Computed values

gaseous ReO3F, name: fluorotrioxorhenium; ωB97X-D3(BJ); centre-to-ligand Re–O distance: 1.684 Å; interatomic distance d(Re-F): 1.843 Å; angle F-Re-O: 110 deg; O–Re–O angle: 109 deg
gaseous Re(OH)4, name: tetrahydroxorhenium; ωB97X-D3(BJ); centre-to-ligand Re–O distance: 1.883 Å; min ∠O-Re-O: 90 deg; ∠(O–Re–O)_max: 176 deg
gaseous ReO2(NH2)⁻, doublet, anion of: amidodioxorhenium; ωB97X-D3(BJ); centre-to-ligand Re–O distance: 1.724 Å; interatomic distance d(Re-N): 1.971 Å; angle N-Re-O: 118 deg; O–Re–O angle: 124 deg
gaseous ReOCl⁻, doublet, anion of: chlorooxorhenium; ωB97X-D3(BJ); interatomic distance d(Re-O): 1.694 Å; interatomic distance d(Re-Cl): 2.338 Å; angle Cl-Re-O: 179 deg
gaseous Re(OH)3⁺, quartet, cation of: trihydroxorhenium; ωB97X-D3(BJ) (remark: a ground state's spin is unsure); centre-to-ligand Re–O distance: 1.823 Å; O–Re–O angle: 120 deg
gaseous Re(O)H, name: hydridooxorhenium; ωB97X-D3(BJ) (remark: a ground state's spin is unsure); interatomic distance d(Re-O): 1.654 Å; interatomic distance d(Re-H): 1.677 Å; angle H-Re-O: 116 deg
gaseous ReOCl3, name: trichlorooxorhenium; ωB97X-D3(BJ); interatomic distance d(Re-O): 1.663 Å; centre-to-ligand Re–Cl distance: 2.239 Å; Cl–Re–Cl angle: 104 deg; angle Cl-Re-O: 115 deg